Computed values

PBE+U predicts that GeV4O7 [P63, no. 173] has a formation energy from the elements of -2.24 eV atom⁻¹.
rVV10 gives β-CdAu a calculated VBM–CBM gap of 0.00 eV.